Compound  Symmetry  System  Method  Remark  Result
Sc2PdAu  P4/mmm  Zr substituting for Sc, 1 in 16  r2SCAN+SOC  -  N(E) within ~0.4 eV of E_F 0.706 states/eV per atom
PdPt9Al6  Pm  far pair  MS-B86bl  -  N(E) within ~0.4 eV of E_F 0.290 states/eV per atom
PtCo3Ni  Cm  -  r²SCAN  -  N(E) within ~0.4 eV of E_F 0.957 states/eV per atom; spin polarisation near the Fermi level -67.70 %; polycrystalline shear modulus in the Voigt-Reuss-Hill approximation 102.6 GPa; E_VRH 266.5 GPa; largest on-site spin moment 2.022 Bohr magnetons; polycrystalline Poisson's ratio ν (Hill average) 0.299
La4Au3Li  Pmm2  -  WC  -  N(E) within ~0.4 eV of E_F 1.029 states/eV per atom
WRu3CoSi5  P4mm  substitutional Cu on the Ru site (next to 1 Co, 4 Ru, 8 Si and 1 W), on 1 of 12 sublattice sites  r2SCAN+SOC  -  N(E) within ~0.4 eV of E_F 0.432 states/eV per atom
Ca2Pt3NiSi4  P-4m2  neutral Si vacancy defect (site 3 of 3), 30-atom supercell  HSE06  -  N(E) within ~0.4 eV of E_F 0.338 states/eV per atom
MgHf4Se8  R-3m  substitutional Zr on the Hf site (site 1 of 2), on 1 of 8 sublattice sites  r²SCAN  -  N(E) within ~0.4 eV of E_F 0.332 states/eV per atom
KLi6IrO6  R-3m  neutral Li vacancy defect, 28-atom supercell  optB88-vdW  doubtful: the run may have ended in a false, metastable or unconverged electronic or spin state  N(E) within ~0.4 eV of E_F 0.359 states/eV per atom; spin polarisation near the Fermi level -32.18 %; total spin magnetic moment of the cell 3.487 Bohr magnetons; largest on-site spin moment 1.382 Bohr magnetons
Ge3Si  R-3  substitutional As on the Si site, on 1 of 16 sublattice sites  PBEsol  -  N(E) within ~0.4 eV of E_F 0.233 states/eV per atom
YMnRuC2  I-4m2  substitutional Mo on the Ru site, on 1 of 5 sublattice sites  LDA  -  N(E) within ~0.4 eV of E_F 0.705 states/eV per atom; spin polarisation near the Fermi level -4.32 %; total spin magnetic moment of the cell 1.771 Bohr magnetons; largest on-site spin moment 0.390 Bohr magnetons
SrCu12  C2/m  neutral Cu vacancy (10-fold site), 26-atom cell  PBEsol  -  N(E) within ~0.4 eV of E_F 0.332 states/eV per atom
Zr2NbRh  P4/mmm  Pd substituting for Rh, 1 in 8  PBEsol  -  N(E) within ~0.4 eV of E_F 0.963 states/eV per atom